{"compound": "rutile GeO2", "space_group": "P42/mnm", "system": "(001) surface, 7.2 Å film", "method": "PBE0@PBE", "ionization potential (IP) [eV]": 8.83}
{"compound": "S1 Se3 W2", "space_group": "C2/m, no. 12", "system": "two-dimensional structure, 2-layer stack", "method": "r2SCAN+D3(BJ)", "direction-averaged hole mass mh (harmonic mean) [mₑ]": 1.210}
{"compound": "Co1 Ni1 Si2", "space_group": "Pmc2₁, no. 26", "system": "(010)-oriented surface, thickness t = 23.0 Å", "method": "r²SCAN", "surface energy γ [J/m^2]": 3.26}
{"compound": "β-Ge₃N₄", "system": "neutral N-site vacancy (site 2 of 2), 28-atom host supercell", "method": "LDA", "remark": "doubtful", "cell spin magnetic moment [μB]": 0.404, "maximum local spin moment [μB]": 0.047}
{"compound": "I3 S2 Sb1 Sn2", "space_group": "Cmc2₁, no. 36", "system": "two-dimensional structure, 2-layer stack", "method": "rev-vdW-DF2", "ionization potential (IP) [eV]": 5.51}
{"compound": "Mo1 Se2 Ta1 Te2", "space_group": "P3m1, no. 156", "system": "neutral antisite Te on the Se sublattice (next to 3 Mo), 24-atom host supercell", "method": "rev-vdW-DF2", "density of states N(E) averaged over approximately EF ± 0.4 eV [states/eV per atom]": 0.483}
{"compound": "rock salt PbSe", "system": "(001)-oriented surface, thickness t = 15.5 Å", "method": "PBE", "average distance from each atom to its closest neighbor [Å]": 2.978, "film thickness (nucleus to nucleus) [Å]": 12.32, "smallest interatomic separation [Å]": 2.923}
{"compound": "Fe3 Ni2", "system": "(110) surface slab, approximately 8 Å thick, {321} in cubic notation, with ruthenium replacing the outermost iron", "method": "PBEsol", "average distance from each atom to its closest neighbor [Å]": 2.365, "thickness d from the bottommost to the topmost atom [Å]": 6.900, "distance from a substituent to the closest unsubstituted atom of the slab [Å]": 2.396}
{"compound": "hexagonal ZnS", "system": "(101̄0)-oriented surface, thickness t = 9.8 Å", "method": "HSE06@PBE", "calculated direct band gap [eV]": 3.509, "experiment": "bulk ZnS (2H, P63mc): band gap = 3.91 eV (2 K, gap at Gamma)"}
{"compound": "Al2 As1 P1", "space_group": "P4̄m2, no. 115", "system": "neutral antisite Al on the As sublattice, 32-atom cell, μi = μi(pure element)", "method": "PBE", "E_form [eV]": 3.78}
{"compound": "Mo1 Re1 S4", "space_group": "Pmma, no. 51", "system": "neutral antisite Mo on the Re sublattice, 24-atom cell, μi = μi(pure element)", "method": "LDA", "remark": "doubtful: it includes the strain energy of another functional's geometry", "E_form [eV]": -1.93}
{"compound": "C5 Ge1 Si4", "space_group": "P3m1, no. 156", "system": "substitutional Ga impurity at the Si site (site 2 of 4), 1 in every 16 substituted", "method": "PBE", "length of lattice vector a [Å]": 3.132, "unit-cell edge length c [Å]": 12.88, "mean distance between the dopant and its 4 nearest neighbours [Å]": 2.008, "change in cell volume per atom [%]": 0.989}
{"compound": "Mo1 Nb1 Re1 S6", "space_group": "Cm, no. 8", "system": "two-dimensional structure, 2-layer stack", "method": "r2SCAN+D3(BJ)", "cleavage energy [J/m^2]": 0.46}
{"compound": "As1 In2 P1", "space_group": "P4̄m2, no. 115", "system": "neutral antisite As on the In sublattice, 32-atom cell, μi = μi(pure element)", "method": "PBEsol", "E_form [eV]": 1.72}
{"compound": "MnFeAlGaF10", "space_group": "Cm", "method": "PBEsol", "ΔHf [eV atom⁻¹]": -2.79}
{"compound": "Ca1 Ni2 P2", "space_group": "I4/mmm, no. 139", "method": "r²SCAN", "calculated band gap Eg [eV]": 0.00}